Computed values

| formula | space group | system | functional | surface energy [J/m²] |
|---|---|---|---|---|
| Ca2SnO4 | Pmc21 | (010) surface | r2SCAN meta-GGA | 1.4 |